## loss of one H atom from adsorbed CH₃CHCH₂ to the Ru(10-15) surface, leaving CH₃CHCH* and H*
optB88-vdW//rev-vdW-DF2 results
remark: the same calculation in rev-vdW-DF2 missed its lab check
activation barrier from the adsorbed reactant: 0.55 eV
energy of the transition state relative to the gas-phase reactant: -1.20 eV

## metathesis reaction ZnCl₂ + AlI₃ → ZnClI + AlClI₂ in the gas phase
collision theory for hard spheres 5 Å across results
remark: not checked against measurements; no saddle was found, and the real rate may be far lower
log10 of an upper bound on the rate constant in cm³ molecule⁻¹ s⁻¹ (100 °C, high-pressure limit): -9.7
log10 of an upper bound on the rate constant in cm³ molecule⁻¹ s⁻¹ (200 °C, high-pressure limit): -9.6
log10 of an upper bound on the rate constant in cm³ molecule⁻¹ s⁻¹ (300 °C, high-pressure limit): -9.6
log10 of an upper bound on the rate constant in cm³ molecule⁻¹ s⁻¹ (400 °C, high-pressure limit): -9.5

## In-doped ZnO (P63mc, 2.78% of Zn sites substituted, 1.2×10²¹ cm⁻³), neutral dopants on a regular lattice, r2SCAN cell of the dopant-free crystal, SOC off
LAK on r²SCAN geometries results
remark: not checked against measurements
calculated band gap of the undoped host: 1.465 eV

## splitting of chemisorbed CH₂C into adsorbed CHC and a hydrogen adatom on Si-terminated NiSi₂(111)
harmonic transition-state theory on RPBE//rev-vdW-DF2 results
log10 of the forward rate constant in s⁻¹ (200 °C): 0.7
log10 of the forward rate constant in s⁻¹ (300 °C): 3.1
log10 of the forward rate constant in s⁻¹ (400 °C): 4.8
log10 of the backward rate constant in s⁻¹ (300 °C, per site at unit coverages): 7.6

## AlMgSi (No. 62), DFT-r2SCAN optimised structure, b_0 < a_0 < c_0
r²SCAN + Boltzmann transport with a constant relaxation time results
remark: this method missed its lab check on Hall coefficients for a constant mean free path; a component's sign depends on the scattering that is assumed; so anisotropic that a polycrystal's value can lie far from the mean
ordinary weak-field Hall coefficient at 295 K (negative if electron-like) (field along a): -0.022 ×10⁻¹⁰ m³/C
ordinary weak-field Hall coefficient at 295 K (negative if electron-like) (field along b): -0.099 ×10⁻¹⁰ m³/C
ordinary weak-field Hall coefficient at 295 K (negative if electron-like) (field along c): 0.198 ×10⁻¹⁰ m³/C
ordinary weak-field Hall coefficient at 295 K (negative if electron-like) (averaged over directions): 0.026 ×10⁻¹⁰ m³/C

## amorphous Si₃N₄, surface groups: 4.3 NH₂/nm² + 4.3 NH/nm², methoxo(methyl)bis(methylcyclopentadienyl)hafnium adsorbed on a full inhibitor layer of butanal (bound by butanal → C4H8O*; 0.9 per nm²), A = 1.16 nm², P = 10 Pa
transition-state theory on r²SCAN+rVV10 results
remark: not checked against measurements; one patch of a glass that a learned potential made; the slab has a lower form; with estimated vibrations
log10 of the equilibrium fractional coverage by the intact molecule, ignoring reactions (250 °C): -5.4

## appearance of Br⁺ from gaseous SnHBr₂ under electron impact (co-products: SnHBr + 2 e⁻)
B2GP-PLYP-D3(BJ)//ωB97X-D3(BJ) results
remark: not checked against measurements
thermochemical threshold energy at 0 K: 13.58 eV

## SiHI adsorbed on the silicon-terminated (021) face of the C49 polymorph of TiSi₂ (a axis shortest, b axis longest)
rev-vdW-DF2 results
remark: this method missed its lab check
formation energy (against SiH4(g), HI(g) and H2(g)): -1.55 eV

## anatase TiO2 with 2 La for Ti and 2 interstitial Li in 8 formula units, lowest arrangement found, stress-free, space group P-1, the ideal anatase cell's axes a ≤ b
DFT (PBEsol) results
remark: the same calculation in r2SCAN+rVV10 missed its lab check; the anatase cell is partly reconstructed
soft-mode frequency along a: 105 cm-1
soft-mode frequency along b: 171 cm-1
soft-mode frequency along c: 139 cm-1
soft-mode share of the ionic permittivity along a: 0.11
soft-mode share of the ionic permittivity along b: 0.23
soft-mode share of the ionic permittivity along c: 0.13

## V_O–N complex near the a-Al₂O₃/bixbyite In₂O₃(001) interface, distance from interface 1 into the amorphous Al₂O₃: 5.2 Å
hybrid DFT (HSE06) results
remark: one site in one model; one charge is only metastable; includes a wider rearrangement of the stack; this method missed its lab check
transition level above valence band of bixbyite In2O3 (+2/+1): 3.04 eV

## ferroelectric Pca2_1 Hf₀.₅Zr₀.₅O₂(001) film sandwiched between Mo(110) electrodes under short-circuit conditions, 8 cation planes thick, ordered alloy, bcc Mo strained to fit the film, abrupt single-domain model, polarization counted from cubic fluorite, with 1/2 O removed and 1/2 N added for each outermost cation at its top interface, at the top electrode
PBEsol with a finer k-mesh on r²SCAN+rVV10 geometries results
remark: the same calculation in r2SCAN+rVV10 missed its lab check; includes any change in the interface's bonding
change in the electron barrier on polarization switching (pointing away from the electrode minus toward it): 0.11 eV

## amorphous In-Ga-Zn oxide (In:Ga:Zn = 2:1:1), In atom (bonded to 6 O at 2.12 to 2.31 Å), defect-free, quenched sample 6
r²SCAN with semicore states results
remark: such values missed their lab check, which had only other elements; a learned potential made the glass
quadrupole coupling C_Q of ¹¹⁵In: 221 MHz

## PtF₄ → PtF₃ + F (gas phase)
r²SCAN-D4//ωB97X-D3(BJ) results
remark: not checked against measurements
bond dissociation energy at 0 K: 3.56 eV

## single Ir adatom at a B-type step on Ir(111) with Sb in every other edge site
transition-state theory on PBEsol with r²SCAN+rVV10's prefactor results
remark: the same calculation in r2SCAN+rVV10 missed its lab check on barriers; the adatom is metastable, as it's lower once it enters or rearranges the surface; the added element's arrangement is assumed
rate per path of hopping along the step's foot (25 °C): 0.0053 s⁻¹
rate per path of hopping along the step's foot (100 °C): 4.5 s⁻¹
rate per path of hopping along the step's foot (250 °C): 9700 s⁻¹
rate per path of hopping along the step's foot (400 °C): 690000 s⁻¹

## clean Mo(110), F atom (in F3Si; bonded to Si, and to Mo of the surface; one of 2 alike) of reacted SiF4 (split into F3Si (on Mo) and F (on Mo)), areal coverage of 0.89 per square nanometer
RPBE ΔSCF on r²SCAN+rVV10 geometries results
remark: not checked against measurements; other products may be lower
core-level F 1s binding-energy shift (relative to F bonded to Si in gaseous SiF4, after adding the adsorbate-free surface's work function): -4.21 eV

## Li₃Pd (No. 225)
r²SCAN + Boltzmann transport with electron-phonon scattering results
remark: this method missed its lab check on Hall coefficients for a constant mean free path
ordinary weak-field Hall coefficient at 295 K (negative if electron-like): 0.884 ×10⁻¹⁰ m³/C
phonon-limited Hall mobility at 295 K: 8.3 cm²/(V s)

## Al3Ni (Pnma), off-center Cl on Ni's site
RPBE results
remark: not checked against measurements
formation energy relative to that of Cl's most stable site (extreme Al-rich limit, where a native defect costs no energy): 0.00 eV
formation energy relative to that of Cl's most stable site (extreme Ni-rich limit, where a native defect costs no energy): 1.63 eV
formation energy relative to that of Cl's most stable site (chemical potentials midway between their two extremes): 0.50 eV

## an isolated pair of neutral Br and Tc atoms, lowest electronic state found, relative to the separate atoms
scalar-relativistic MP2 results
remark: not checked against measurements
interaction energy (1 Å apart): 180.0 eV
interaction energy (1.1 Å apart): 114.0 eV
interaction energy (1.2 Å apart): 71.75 eV
interaction energy (1.3 Å apart): 45.06 eV
interaction energy (1.4 Å apart): 28.11 eV
interaction energy (1.5 Å apart): 17.28 eV

## free-standing 1T-HfS₂ monolayer with Mo at the Hf site
r²SCAN+rVV10+SOC results
remark: such values missed their lab check
transition level above valence band (0/-1): 0.66 eV
transition level below conduction band (0/-1): 0.90 eV
transition level relative to the vacuum level (0/-1): -5.98 eV

## aqueous reaction in which H₂O₂ combined with HCl oxidizes the silicon–silicon bond of Si(SiH₃)(OH)₂-SiH₃ (a molecular model of silicon), 3 extra waters included explicitly, relative to the preassociated etchant at 1 M, multistep oxidation path
PBE0-D3(BJ)/SMD//B3LYP-D4 results
remark: this method missed its lab check
Gibbs energy barrier at 25 °C (largest rise from the reactants or any minimum reached first): 72.9 kJ/mol
log10 of the Eyring rate per bond in s⁻¹ (25 °C, 1 mol/L of preassociated etchant): 0.0

## wz-Al₀.₆₇Sc₀.₃₃N with a cation-site Lu concentration of 8.33%, stress-free, Al₂₈Sc₁₆Lu₄N₄₈ SQS supercell, one configuration, monodomain
DFT (PBEsol) results
remark: not checked against measurements
piezoelectric constant e33: 2.86 C/m²
piezoelectric constant e31: -0.78 C/m²
piezoelectric constant e15: -0.24 C/m²
piezoelectric constant e31,f of a clamped film: -3.08 C/m²

## BCl₃ adsorption on Si(100)-2×1 with a single Cl on each atom of every dimer, 0.85 intact molecules per nm²
ωB97M-V//r²SCAN+rVV10 results
remark: not checked against measurements
adsorption energy (negative if bound): -0.29 eV

## amorphous In-Ga mixed oxide with a molar In-to-Ga ratio of 3:1, O atom (neighbours Ga at 1.90 Å (which has 5 O), In at 2.10 Å (5 O), In at 2.20 Å (6 O), In at 2.32 Å (6 O)), undefected host, quenched structure no. 3, broadening width 1 eV, energies corrected to reproduce the experimental peak in ZnO
LAK with a full core hole on r²SCAN geometries results
remark: not checked against measurements; a learned potential made the glass
peak cross-section of the O K-edge absorption (1st of 2 peaks): 1.07 Mb
peak cross-section of the O K-edge absorption (2nd of 2 peaks): 0.79 Mb

## monoclinic HfO2 (P21/c), vacancy of O next to a vacancy of O, charge -1, spin 1/2, on the O site with 4 Hf at a mean 2.20 Å and the O site with 4 Hf at a mean 2.20 Å, about Ci symmetry, nucleus: Hf with 6 O at 2.05 to 2.26 Å, 3.42 Å from the atom with the most spin, mean of 2 alike
PBEsol on HSE06 geometries results
remark: hardly checked against measurements for such a metal; the orbital term is left out, and may be large; the isotropic part lacks core polarization
isotropic ¹⁷⁷Hf hyperfine coupling a: 5.91 MHz
axial ¹⁷⁷Hf hyperfine coupling b (A∥ = a + 2b): 1.47 MHz